{"formula": "low-density a-InGaZnO4 (ρ = 5.53 g/cm³)", "case": "24 In atoms, quenched sample no. 6, free of defects", "xc": "r²SCAN", "remark": "not checked against measurements; a learned potential made the glass", "standard deviation of per-atom In 1s binding-energy shifts in the initial-state approximation [eV]": 0.22, "minimum initial-state In 1s binding energy shift relative to the mean [eV]": -0.52, "highest initial-state In 1s binding energy minus the mean for the same atoms [eV]": 0.40}